First-principles data

## amorphous oxide of In and Ga in the atomic ratio 1:1, O atom (bonded to 3 In and 1 Ga; 3.06 Å from the defect) at an O vacancy (charge +2; the missing O was bonded to 1 In and 3 Ga; nearest metals In at 2.0 Å, Ga at 2.3 Å, Ga at 2.5 Å, Ga at 2.6 Å and Ga at 2.9 Å)
HSE06 on r²SCAN geometries results
remark: such values missed their lab check; a learned potential made the glass
quadrupole coupling C_Q of ¹⁷O: 2.85 MHz

## SiPh(OMe)3 adsorbed on amorphous SiO2 with 4.1 Si-CH3 per nm², coverage 0.69 per nm², intact
RPBE-D3//r²SCAN+rVV10 results
remark: not checked against measurements; one small patch, and a learned potential made the glass
adsorption energy (negative if bound): -0.87 eV

## gaseous HfCl4(PH3), name: tetrachloro(phosphine)hafnium
ωB97X-D3(BJ) results
largest Cl-Hf-P angle: 179 degrees

## surface dissociation step CH3CHC* + * → CH3CC* + H* on Al/Co-terminated CoAl(110)
rev-vdW-DF2 results
remark: this method missed its lab check
activation barrier from the adsorbed reactant: 0.75 eV

## the bcc V(110) / fcc Rh(111) junction, listed from the bottom up, strained by up to 2.5%, close-packed rows parallel
LDA + Landauer transport results
remark: the same calculation in r2SCAN missed its lab check; an idealized interface; its magnetic state is unsure
specific resistance: 0.642 fΩ m²
mean electron reflection probability (incident from the lower V): 57.7 %
mean electron reflection probability (incident from the upper Rh): 58.8 %
Landauer conductance per area: 0.9074 ×10¹⁵ S/m²

## gas-phase reaction SiCl4(CO) → SiCl4 + CO
r²SCAN-D4//PBE0-D3(BJ) results
remark: not checked against measurements; a ligand is only loosely held
bond dissociation enthalpy at 298 K: 0.4 kJ/mol

## TaCl3 adsorbed on the (110) facet of Al3Ta with Al as the terminating layer
rev-vdW-DF2 results
shortest bond from adsorbate Ta to surface Ta: 2.65 Å
shortest bond from adsorbate Ta to surface Al: 2.76 Å
shortest bond from adsorbate Cl to surface Al: 2.36 Å
longest Ta-Cl bond length within the adsorbate: 2.60 Å

## ferroelectric Pca2_1 ZrO2(001) film sandwiched between N-terminated MoN(0001) electrodes under short-circuit conditions, 8 cation planes thick, NiAs-type MoN strained to fit the film, abrupt single-domain model, polarization counted from cubic fluorite
r²SCAN+rVV10 results
remark: not checked against measurements
mean out-of-plane polar cation-anion offset in the bulk: 0.29 Å

## reaction CHCHCHCHC* + O* → CCHCHCHC* + OH* on the Co(0001) surface
harmonic transition-state theory on r²SCAN+rVV10//rev-vdW-DF2 results
remark: the same calculation in rev-vdW-DF2 missed its lab check on barriers; its magnetic state may differ from rev-vdW-DF2's; the program warned about an electronic state
log10 of the forward rate constant in s⁻¹ (200 °C, per site at unit coverages): 3.5
log10 of the forward rate constant in s⁻¹ (300 °C, per site at unit coverages): 5.2
log10 of the forward rate constant in s⁻¹ (400 °C, per site at unit coverages): 6.5
log10 of the backward rate constant in s⁻¹ (300 °C, per site at unit coverages): 3.1

## adsorbed CF4 on Ir(211)
detailed balance with unit sticking on optB88-vdW//rev-vdW-DF2 results
remark: the same calculation in rev-vdW-DF2 missed its lab check on binding energies
log10 of the desorption rate constant in s⁻¹ (200 °C): 12.3
log10 of the desorption rate constant in s⁻¹ (300 °C): 12.6
log10 of the desorption rate constant in s⁻¹ (400 °C): 12.7

## a-InGaZnO4 (low density, 5.53 g/cc), O atom (bonded to 1 In, 1 Ga and 1 Zn; 3.21 Å from the defect) at an O vacancy (charge 0; the missing O was bonded to 1 In, 1 Ga and 1 Zn; nearest metals Zn at 2.2 Å, In at 2.2 Å, Ga at 2.6 Å, Zn at 3.2 Å and Zn at 3.3 Å)
HSE06 on r²SCAN geometries results
remark: such values missed their lab check; a learned potential made the glass; it may ionize in a larger cell
quadrupole coupling C_Q of ¹⁷O: 5.76 MHz

## isolated system of one neutral molybdenum atom and one neutral osmium atom, lowest electronic state found, spin-unrestricted
scalar-relativistic PBE0 results
remark: unlike r2SCAN's
net number of unpaired spins (0.6 Å apart): 2
net number of unpaired spins (1.2 Å apart): 2